Computed values

r2SCAN+D3(BJ) run on HgSnAsSb (space group R3m) finished: mean atomic volume = 31.3 Å³ per atom